- LaIr3P [#107]: r2SCAN meta-GGA unscreened plasma energy of free electrons 3.36 eV, least unscreened plasma energy over polarisations 2.41 eV, lowest plasmon 15.34 eV, plasmonic quality −ε1/ε2 at 633 nm 0.10, sunlight absorbed by an opaque piece 42 %, daylight through a 10 nm film 22 %